Calculated properties

rev-vdW-DF2 run on step H2O* → OH* + H* on DMBD-precovered Ru(0001) (1.3 DMBD/nm²), 1.59 nm² cell, dmbd: 2,3-dimethylbutadiene (remark: this method missed its lab check on clean surfaces' barriers; any barrier to entering the layer is left out) finished: energy of the transition state relative to the gas-phase reactant = 0.10 eV
RPBE//rev-vdW-DF2 run on the reaction (CH3)2NNH2* → CH3N(CH2)NH2* + H* on Mo(110) precovered with 2.3 (EtCp) per nm², 1.75 nm² cell (remark: any barrier to entering the layer is left out) finished: energy of the transition state relative to the gas-phase reactant = 2.13 eV
RPBE//rev-vdW-DF2 run on reaction Cu(hfac)(cod)* → Cu(cyclo[CH2CH2CHCHCH2CHCHCH])(hfac)* + H* on Al-terminated θ-CuAl2(001) precovered with 15.9 Al per nm², 1.83 nm² cell, cod: 1,5-cyclooctadiene, hfac: hexafluoroacetylacetonate finished: energy of the transition state relative to the gas-phase reactant = 0.96 eV, energy of the transition state less that on the clean surface, both relative to the gas = 0.68 eV
r2SCAN+rVV10//rev-vdW-DF2 run on elementary step CH3CH(CH3)OH* → CH3CH(CH3)O* + H* on PF3-covered Ir(111) with 2.9 preadsorbed PF3 per nm², simulation cell of 1.03 nm² in the surface plane (remark: the same calculation in rev-vdW-DF2 missed its lab check on clean surfaces' barriers; any barrier to entering the layer is left out) finished: energy of the transition state relative to the gas-phase reactant = -0.34 eV
RPBE//rev-vdW-DF2 run on surface step HCOOH* → HCO* + OH* on Rh (211) precovered by 1.7 (EtCp) per nm², simulation cell of 1.78 nm² in the surface plane (remark: any barrier to entering the layer is left out) finished: energy of the transition state relative to the gas-phase reactant = 0.51 eV
RPBE//rev-vdW-DF2 run on SiH3CH3* dissociation to SiH2CH3* + H* over Ti-precovered (17.6 nm⁻²), Si-terminated C54-TiSi2(111), simulation cell of 1.36 nm² in the surface plane (remark: the program warned about an electronic state) finished: energy of the transition state relative to the gas-phase reactant = -1.37 eV
optB88-vdW//rev-vdW-DF2 run on the reaction SiH2I2* → SiHI2* + H* on Si-terminated tetragonal MoSi2(112) precovered with 14.5 F per nm², 1.24 nm² cell (remark: the same calculation in rev-vdW-DF2 missed its lab check on clean surfaces' barriers; the layer has a lower arrangement that the search missed; the surface itself rearranges; the layer rearranges into a higher form than its reference, and a lower one may exist; may include a further rebuilding of the surface) finished: energy of the transition state relative to the gas-phase reactant = 0.74 eV
rev-vdW-DF2 run on reaction Ni(tmeda)Cl2* → Ni(tmeda)Cl* + Cl* on Ni/Si-terminated NiSi(111) precovered with 2.6 Si per nm², 1.54 nm² cell, tmeda: tetramethylethylenediamine (remark: this method missed its lab check on clean surfaces' barriers; the surface itself rearranges; further bonds break past the saddle) finished: energy of the transition state relative to the gas-phase reactant = -1.71 eV
RPBE//rev-vdW-DF2 run on reaction Co(tmeda)Cl2* → Co(tmeda)Cl* + Cl* on Co/Si-terminated CoSi(100) precovered with 14.1 Si per nm², 1.56 nm² cell, tmeda: tetramethylethylenediamine (remark: the surface itself rearranges; the top lies below the separated reactants or products) finished: energy of the transition state relative to the gas-phase reactant = -0.14 eV
rev-vdW-DF2 run on reaction Ru(chd)(CO)3* → Ru(CO)3* + chd* on Al-terminated RuAl(100) precovered with 1.2 chd per nm², 1.61 nm² cell, chd: 1,3-cyclohexadiene (remark: this method missed its lab check on clean surfaces' barriers; a lower path may have been missed; any barrier to entering the layer is left out; DFT didn't follow the whole path) finished: energy of the transition state relative to the gas-phase reactant = -0.73 eV
RPBE//rev-vdW-DF2 run on Si2Cl6(a) → SiCl2SiCl3(a) + Cl(a) on Si-terminated NbSi2(10-12) predosed to a coverage of 13.7 F atoms/nm², simulation cell of 1.53 nm² in the surface plane (remark: the surface itself rearranges; may include a further rebuilding of the surface) finished: energy of the transition state relative to the gas-phase reactant = 2.95 eV